[r2SCAN] additional Ar atom in a-Ta2N, in one cell, at the highest saddle of the easiest endless path, with nearby atoms Ta 2.42, Ta 2.44, Ta 2.51, N 2.58, N 2.59, N 2.61, Ta 2.72, Ta 3.01, Ta 3.01 Å away (remark: a learned potential made the glass): Bader atomic charge q(Ar) = -0.29 e, approximate partial volume of Ar = 25.4 Å3, greatest distance moved by a host atom (one of the tantalum atoms) = 0.65 Å
[r2SCAN+rVV10] amorphous-phase As2Se3, one Ar atom, guest at the saddle point, in the migration bottleneck of one glass model, centred 1.71 Å from the nearest atom before gas insertion, tightest contact Ar to As 3.07 Å (remark: a learned potential made the glass; a lower path may be missing; the top is approximate, as no saddle converged): net atomic charge on Ar (Bader) = -0.03 e, displacement of the most displaced atom of the amorphous host = 2.16 Å, glass deformation energy E_def = 0.84 eV
[r2SCAN] titanium disilicide (TiSi2) (space group Cmcm, orthorhombic), interstitial Ar atom (Ar_i), other low-energy position, Ar in place of a host Si pushed off-site, Ar neighbors Ti ×2 and Si ×7, Ar offset 0.69 Å from the nearest regular Si lattice site: q_Bader(Ar) = -0.30 e, volume of the Ar atom's Bader basin = 14.4 Å3